Mg2SnGeO6 [R3], +1% biaxial strain in the (11-20) plane
functional: PBE
strain energy: 1.830 meV/atom
direction-averaged in-plane stress σip (positive for tension): 3.001 GPa

orthorhombic Ag₄Cu₃Al₃ [Amm2], P = 10 GPa
functional: PET-MAD-S 1.6 (machine-learned potential)
V/N: 14 A^3/atom

trigonal W₂Mo₂S₃Se₅ [P3m1], P = 4 GPa
functional: PET-OMAD-S+D3(BJ) (machine-learned potential)
V/N: 17 A^3/atom

tetragonal calcium titanium sulfide (CaTiS₃) [P4mm]
functional: PBEsol
V/N: 22 A^3/atom

trigonal Ge₂SbAsTe₅ [P3m1], +0.8% isotropic strain within the (0001) plane
functional: HSE06@PBE
remark: doubtful: the step to a band edge, which was taken from another method's bands, may not hold here
calculated minimum vertical band gap: 0.465 eV

α-iron, +0.75% uniaxial strain parallel to [110]
functional: SCAN
remark: doubtful: it includes the strain energy of another functional's geometry
strain energy: -1.370 meV/atom

cubic KIn₂Ga [F4̄3m]
functional: WC
V/N: 26 A^3/atom

cubic NiCu₂ [Fm3̄m]
functional: SevenNet-0 (machine-learned potential)
V/N: 14 A^3/atom